Simulation summary

wurtzite AlN (P63mc), Cd on Al's site, charge 0, spin 1/2, about C3v symmetry, nucleus: Al with 4 N at 1.89 to 1.90 Å, 2.8 Å from the atom with the most spin
functional: PBEsol on HSE06 geometries
remark: the isotropic part lacks core polarization
a<sub>iso</sub>(²⁷Al): 4.03 MHz
²⁷Al anisotropic hyperfine constant b (A∥ = a + 2b): 0.35 MHz